DFT results

crystal & space group & case & functional & remark & result \\
\hline
Be31CdTe32 & P-43m, #215 & - & r²SCAN & - & average volume per atom 23.1 A^3/atom \\
SnSr2Se3 & C2/c, #15 & - & r²SCAN & - & D_calc 4.91 g/cm³; formation energy with respect to competing phases 38 meV per atom; cohesive energy 4.10 eV per atom \\
SrBaC3 & Cm, #8 & temperature: 300, carriers: electrons, doping: 19 & r²SCAN & - & second-best-axis μn at room temperature computed with AMSET 27 cm²/(V s); Fröhlich scattering fraction for electrons in the impurity-free crystal at room temperature 91 %; inverse electron lifetime due to polar phonons in the impurity-free crystal at room temperature 78.0 per ps; electron drift mobility μ computed using AMSET at a carrier density of 10¹⁹ cm⁻³ and 300 K 32 cm²/(V s); AMSET n-type conductivity at room temperature for n = 10¹⁹ cm⁻³ 52 S/cm; n-type PF_max at room temperature (AMSET, best axis) 11.0 μW/(cm K²) \\
PdSr3O4 & P2/m, #10 & - & r²SCAN & - & modulus of rigidity 58 GPa; Young's modulus (Y) 145 GPa \\
Ac2La3BaSb2Te4 & P4/mmm, #123 & - & r²SCAN+rVV10 & - & incompressibility 52 GPa \\
PbCa12O13 & I4/m, #87 & - & HSE & - & calculated energy gap including spin-orbit interaction 2.76 eV; D_calc 4.05 g/cm³; formation energy with respect to competing phases 32 meV per atom \\
Zn2AuNi12V & I4/mmm, #139 & - & r²SCAN & - & highest magnetic moment on any atom 0.51 μ_B; spontaneous magnetization 0.27 T; absolute value of the spin polarization at EF 63 % \\
InSc3O6 & Pcca, #54 & (011)-oriented surface & r²SCAN & - & E_surf 1.39 J/m2 \\
Bi4GaTa13Cs & Pmmm, #47 & - & r²SCAN & - & net magnetic moment μ 0.00 μ_B/atom \\
Pa2BaO6 & Pnma, #62 & - & r²SCAN & - & D_calc 7.39 g/cm³; formation energy with respect to competing phases 38 meV per atom; cohesive energy 7.29 eV per atom \\
InMgAsTe & Pca21, #29 & - & r²SCAN+rVV10 & - & E_f -0.66 eV per atom \\
CaHgSn2(SO4)6 & R3 & - & r²SCANh & - & calculated minimum direct energy gap 4.40 eV; D_calc 3.50 g/cm³ \\
Nb2S3 & P6322, #182 & - & r²SCAN & - & incompressibility 103 GPa \\
Al6ZnCu2Ti3 & P4/mmm, #123 & - & r²SCAN+rVV10 & - & incompressibility 126 GPa \\
Sr3AlO4F & I4/mcm & - & HSE & - & average volume per atom 14.2 A^3/atom \\
Sn2HfO6 & Cmmm, #65 & - & r²SCAN & - & D_calc 7.70 g/cm³; formation energy with respect to competing phases 16 meV per atom; cohesive energy 5.82 eV per atom \\
Zr6CrBr12 & R-3, #148 & - & r²SCAN & - & modulus of rigidity 13 GPa; Young's modulus (Y) 32 GPa \\
Sc2IF5 & Cmmm, #65 & - & G0W0 from r²SCAN & - & calculated smallest vertical QP gap minus fundamental QP gap (G₀W₀ without e–h interaction) 0.00 eV \\
Li4Co2Si3 & P-62m & - & r²SCAN+rVV10 & - & average volume per atom 13.6 A^3/atom \\
pyrite-type MgTe2 & Pa-3 & - & HSEsol & - & calculated minimum direct energy gap 1.81 eV; calculated energy gap including spin-orbit interaction 1.71 eV; D_calc 5.43 g/cm³; formation energy with respect to competing phases -45 meV per atom \\
Nb2SnPbS4 & P3m1, #156 & - & r²SCAN+rVV10 & - & D_calc 6.22 g/cm³; formation energy with respect to competing phases 46 meV per atom; cohesive energy 5.04 eV per atom; density of states at the Fermi energy 0.47 per eV per atom \\
Ni2V2O7 & P-3 & (0001) surface & HSE06, as a correction to r²SCAN+rVV10 & - & E_vac − E_VBM (HSE06) 9.74 eV; HSE06 electron affinity of the most stable surface 7.29 eV \\
Pt5CoP & P4/mmm, #123 & - & r²SCAN & - & E_f -0.31 eV per atom \\
beta1-Ni3Si & - & (111)-oriented surface & RPBE & - & DFT-RPBE adsorption energy E_ads of N 0.51 eV; DFT-RPBE adsorption energy E_ads of O 0.22 eV; nitrogen adsorption energy minus oxygen adsorption energy calculated with the RPBE functional 0.29 eV \\
GaCaSiN3 & Cc, #9 & - & HSE & - & calculated energy band gap 4.80 eV \\
TiBaLi2Se4 & I-42m, #121 & (110)-oriented surface & r²SCAN+rVV10 & - & E_surf 0.48 J/m2 \\
Hf29MnN40 & Cm, #8 & - & r²SCAN & - & calculated energy band gap 1.07 eV \\
Nb5Tl2Te2 & P4/mmm & (001) surface & r²SCAN+rVV10 & - & E_surf 0.31 J/m2 \\
PdNiDy3 & C2/m, #12 & - & r²SCAN & - & E_f -0.57 eV per atom \\
AuTa3C2 & P-3m1, #164 & - & GGA-PBEsol & - & calculated energy band gap 0.00 eV \\
RbClO4 & P-3m1, #164 & (10-10)-oriented surface & r²SCAN+rVV10 & about 1.0 eV less on a face of like energy; the crystal distorts in a learned potential & depth of the valence band maximum below the vacuum level in semilocal DFT 7.80 eV; electron affinity at the semilocal level 1.33 eV \\
Li3Cd6In3Te4Se8 & P-4 & neutral Cd vacancy & r²SCAN+rVV10 & - & vacancy-induced change in total magnetic moment 0.00 μ_B \\